Computed values

## InGaN2 [P3m1]
PBEsol results
mean electron effective mass: 0.05 m_e

## BiCl3 (bismuth chloride), ultrathin sheet
LDA results
mean electron effective mass: 0.68 m_e

## Rb2NiF6 (rubidium hexafluoronickelate(IV)) [Fm-3m], ε_biax = +3% in the (001) plane
PBEsol results
remark: doubtful
mean electron effective mass: 3.57 m_e

## BeCd2HgTe4 [Pmm2]
PBEsol results
mean electron effective mass: 0.07 m_e

## Au6CdZrSe6 [R3]
PBE results
mean electron effective mass: 0.22 m_e

## Pb2ScVO6 [Amm2]
PBEsol results
mean electron effective mass: 1.45 m_e

## Al5BP6 [Cm]
r2SCAN results
mean electron effective mass: 0.34 m_e

## Sc2InAlN4 [P2/m]
PBE results
mean electron effective mass: 0.50 m_e

## In2Ga6TeSe7 [P3m1]
PBE+D3(BJ) results
mean electron effective mass: 0.08 m_e

## YSc2In2N5 [R-3m]
PBE results
mean electron effective mass: 0.59 m_e

## CdZn3Se3Te [Pmm2], applied [010]–[100] shear of +1.8%
PBE results
mean electron effective mass: 0.07 m_e

## K3S2O [P3], ε_biax = -1.6% in the (0001) plane
PBE results
mean electron effective mass: 0.49 m_e

## MgCdTe2 [R3m], +1.5% biaxial strain in the (0001) plane, other dimensions held
PBE results
mean electron effective mass: 0.11 m_e

## Na3Cu2F5 [I4/mmm]
PBEsol results
remark: doubtful: the gap is so narrow that the bands may be inverted
mean electron effective mass: 0.86 m_e

## Al4As3Sb [R3m], at a pressure of 2 GPa
PBE results
mean electron effective mass: 0.33 m_e

## Ge5Si7 [Cm], (001)-plane biaxial strain: +1%, cell clamped out of plane
PBEsol results
mean electron effective mass: 0.27 m_e

## W2MoO9 [Cmmm], +3% [001] uniaxial strain, lateral dimensions fixed
PBE results
remark: doubtful: the gap is so narrow that the bands may be inverted
mean electron effective mass: 0.23 m_e

## Pb2ZrSnO6 [P4mm], uniaxially strained by -2.4% along [001]
PBEsol results
mean electron effective mass: 0.33 m_e

## Ge2Y2Te5 [P-3m1]
GLLB-SC results
mean electron effective mass: 0.41 m_e

## Cs2Pb2ClBr5 [Fmm2], (010)-plane biaxial strain: -2.4%, cell clamped out of plane
LDA results
mean electron effective mass: 0.21 m_e

## Al4PAs3 [Pmm2], ε_biax = +2.25% in the (001) plane
r2SCAN+D3(BJ) results
mean electron effective mass: 0.34 m_e

## NaCuO [I4/mmm]
PBEsol+U results
mean electron effective mass: 0.62 m_e

## Ge3Si3N8 [R3]
PBEsol results
mean electron effective mass: 0.35 m_e

## In8Te2Se5S, ultrathin sheet, in-plane uniaxial ε = -1.5%, ⊥ shortest lattice translation
PBE+D3(BJ) results
mean electron effective mass: 0.18 m_e

## LaYO3 (lanthanum yttrium oxide) [P-3m1], ε_biax = +3% in the (0001) plane
PBEsol results
mean electron effective mass: 1.03 m_e

## Au2Na3Ag3Se4 [Cm]
PBE results
mean electron effective mass: 0.45 m_e

## KLiTa2O6 [R3], +3% [0001] uniaxial strain, lateral dimensions fixed
PBEsol results
mean electron effective mass: 0.66 m_e

## Pb2ZrTiO6 [Pmm2], -0.8% biaxial strain in the (001) plane
WC results
remark: doubtful
mean electron effective mass: 0.97 m_e

## Sn3Si5 [Pm]
LAK results
mean electron effective mass: 0.23 m_e

## ZnS (zinc sulfide) [P63mc], ε_biax = +1.6% in the (11-20) plane
vdW-DF-C09 results
mean electron effective mass: 0.17 m_e
experiment: unstrained ZnS (phase not stated): electron mass 0.27 m_e (300 K, zincblende and wurtzite not distinguished)

## PbHgS2 [P3m1]
PW91 results
mean electron effective mass: 0.20 m_e

## LaSc2SbO6 [R32]
PBE results
mean electron effective mass: 0.50 m_e